{"compound": "o-hafnia", "space_group": "Pca2₁, no. 29", "system": "interstitial H atom complexed with a Si substitutional on Hf (Hᵢ–Si_Hf), charge 0, spin 1/2, about C1 symmetry, nucleus: O with 1 Si at 1.64 Å and 2 Hf at 2.12 to 2.23 Å, 1.64 Å from the atom with the most spin", "method": "r2SCAN on HSE06 geometries", "remark": "this charge is never the stable one; the electron may be partly the host's own; in a test radical the isotropic part was over 25% off the all-electron value", "isotropic ¹⁷O HFCC [MHz]": -26.8, "anisotropic part b of the ¹⁷O hyperfine interaction (A∥ = a_iso + 2b) [MHz]": -5.59}
{"compound": "monoclinic zirconium dioxide", "space_group": "P2₁/c, no. 14", "system": "Ag substitutional on Zr (Ag_Zr), charge -2, spin 1/2, about C1 symmetry, nucleus: O with 3 Zr at 2.15 to 2.23 Å and 1 Ag at 2.21 Å, 2.21 Å from the atom with the most spin", "method": "PBEsol on HSE06 geometries", "isotropic ¹⁷O HFCC [MHz]": -44.2, "anisotropic part b of the ¹⁷O hyperfine interaction (A∥ = a_iso + 2b) [MHz]": -20.3, "quadrupolar coupling constant χ of oxygen-17 [MHz]": -2.22, "Voronoi atomic spin population ρ [electrons]": 0.129}
{"compound": "α-aluminum oxide", "system": "vanadium substitutional on Al, charge -1, spin 3/2, about C3 symmetry, nucleus: O with 3 Al at 1.81 to 1.96 Å and 1 V at 2.08 Å, 2.08 Å from the atom with the most spin, mean of 3 alike", "method": "DD-PBE0 on HSE06 geometries", "isotropic ¹⁷O HFCC [MHz]": 0.92, "anisotropic part b of the ¹⁷O hyperfine interaction (A∥ = a_iso + 2b) [MHz]": 0.57, "quadrupolar coupling constant χ of oxygen-17 [MHz]": 2.56, "Voronoi atomic spin population ρ [electrons]": 0.035}
{"compound": "HZO (HfZrO₄)", "space_group": "Pc, no. 7", "system": "Si substitutional on Hf complexed with a Sc substitutional on Hf (Si_Hf–Sc_Hf), polar orthorhombic phase, Hf and Zr in alternate (001) planes, charge 0, spin 1/2, about C1 symmetry, nucleus: O with 1 Si at 1.88 Å, 1 Hf at 2.10 Å and 1 Zr at 2.24 Å, 2.21 Å from the atom with the most spin", "method": "PBEsol on HSE06 geometries", "remark": "a lower, rearranged state exists", "isotropic ¹⁷O HFCC [MHz]": -39.7, "anisotropic part b of the ¹⁷O hyperfine interaction (A∥ = a_iso + 2b) [MHz]": -46.2, "quadrupolar coupling constant χ of oxygen-17 [MHz]": -3.38, "Voronoi atomic spin population ρ [electrons]": 0.290}
{"compound": "cubic yttria", "space_group": "Ia-3, no. 206", "system": "interstitial H atom complexed with a Ge substitutional on Y (Hᵢ–Ge_Y), charge +1, spin 1/2, on the Y site with 6 O at a mean 2.28 Å, about C1 symmetry, nucleus: O with 1 Ge at 1.81 Å and 3 Y at 2.33 to 2.53 Å, 1.81 Å from the atom with the most spin", "method": "PBEsol on HSE06 geometries", "remark": "this charge is never the stable one", "isotropic ¹⁷O HFCC [MHz]": -30.7, "anisotropic part b of the ¹⁷O hyperfine interaction (A∥ = a_iso + 2b) [MHz]": -10.4, "quadrupolar coupling constant χ of oxygen-17 [MHz]": -5.35, "Voronoi atomic spin population ρ [electrons]": 0.067}
{"compound": "beta-gallium(III) oxide", "system": "Mg substitutional on Ga complexed with a Cl substitutional on O (Mg_Ga–Cl_O), charge +1, spin 1/2, on the O site with 3 Ga at a mean 1.91 Å and the Ga site with 6 O at a mean 2.00 Å, about C1 symmetry, nucleus: O with 3 Ga at 1.84 to 1.95 Å, 3.08 Å from the atom with the most spin", "method": "HSE", "isotropic ¹⁷O HFCC [MHz]": -3.26, "anisotropic part b of the ¹⁷O hyperfine interaction (A∥ = a_iso + 2b) [MHz]": -3.55, "quadrupolar coupling constant χ of oxygen-17 [MHz]": 4.68, "quadrupole asymmetry parameter": 0.46, "Voronoi atomic spin population ρ [electrons]": 0.018, "spin-up minus spin-down s occupation in the atom's PAW sphere [electrons]": 0.001}
{"compound": "rock salt magnesium oxide", "system": "Mg vacancy complexed with a Na substitutional on Mg (V_Mg–Na_Mg), charge 0, spin 3/2, about Cs symmetry, nucleus: O with 5 Mg at 2.13 to 2.22 Å, 2.9 Å from the atom with the most spin", "method": "PBEsol on HSE06 geometries", "isotropic ¹⁷O HFCC [MHz]": -7.76, "anisotropic part b of the ¹⁷O hyperfine interaction (A∥ = a_iso + 2b) [MHz]": -21.2, "quadrupolar coupling constant χ of oxygen-17 [MHz]": -7.24, "Voronoi atomic spin population ρ [electrons]": 0.473}